Computed values

Al(C$_2$H$_5$)$_3$(ads) on θ-CuAl$_2$(001) (Al-term., 6.2 I/nm² preadsorbed), cell cross-section 1.46 nm^2
functional: rev-vdW-DF2
remark: a rough estimate, and no saddle
ΔE$_{pen}$ of the molecule through the layer, relative to the free gas-phase molecule: 0.91 eV

SiH$_4$ adsorbed on Si-terminated NbSi$_2$(10$\bar{1}$2) precovered with 5.2 I per nm², cell cross-section 1.53 nm^2
functional: RPBE//rev-vdW-DF2
remark: a rough estimate, and no saddle
ΔE$_{pen}$ of the molecule through the layer, relative to the free gas-phase molecule: 1.04 eV

MoBr$_4$ adsorbed on the Br-precovered (6.5 nm⁻²), Si-terminated (112) surface of tetragonal MoSi$_2$, cell cross-section 1.24 nm^2
functional: optB88-vdW//rev-vdW-DF2
remark: the layer has a lower arrangement that the search missed; a rough estimate, and no saddle; the path's top lies elsewhere
ΔE$_{pen}$ of the molecule through the layer, relative to the free gas-phase molecule: 1.70 eV